First-principles data

When RuV(BO3)2 in R-3 is calculated with r²SCAN, the G-modulus is 87 GPa and the Young's modulus E is 229 GPa. We ran r²SCAN on ordered GaAs0.875P0.125 in F-43m and found that its G-modulus is 49 GPa and its Young's modulus E is 120 GPa. When Mo2TcGe3Si3 in Cmme is calculated with r²SCAN, the G-modulus is 130 GPa and the Young's modulus E is 315 GPa. When intermetallic BaAl4 in Cmcm is calculated with r²SCAN, the G-modulus is 40 GPa and the Young's modulus E is 97 GPa. We ran r2SCAN+rVV10 on K2PbSnBr2Cl4 in P21/c and found that its G-modulus is 7 GPa and its Young's modulus E is 18 GPa. We ran r2SCAN+U on the copper gallium oxide CuGa3O6 in Cm and found that its G-modulus is 77 GPa and its Young's modulus E is 201 GPa. We ran r²SCAN on CrSnSbO6 in P42nm and found that its G-modulus is 110 GPa and its Young's modulus E is 283 GPa. We ran r²SCAN on intermetallic Th2CuAl in Amm2 and found that its G-modulus is 25 GPa and its Young's modulus E is 67 GPa. We ran r²SCAN on HfNi5Pt5ZnAl8 in I-4 and found that its G-modulus is 43 GPa and its Young's modulus E is 119 GPa. When the rubidium zirconium nitride RbZr2N3 in P-3m1 is calculated with r²SCAN, the G-modulus is 79 GPa and the Young's modulus E is 199 GPa. When intermetallic Y6Cu16Al7 in Fm-3m is calculated with r²SCAN, the G-modulus is 61 GPa and the Young's modulus E is 153 GPa. We ran r²SCAN on intermetallic Mo2Pt in C2/m and found that its G-modulus is 91 GPa and its Young's modulus E is 245 GPa.